When MgVO3 in Cmcm is calculated with Boltzmann equation in r2SCAN+U (remark: without scattering by spins), the lattice thermal conductivity anisotropy κ_max/κ_min at room temperature (r2SCAN+U, BTE) is 1.36, the lattice thermal conductivity along the least conductive direction at room temperature (r2SCAN+U) is 10.6 W/mK and the average lattice thermal conductivity at room temperature from the Boltzmann transport equation with r2SCAN+U is 13.00 W/mK.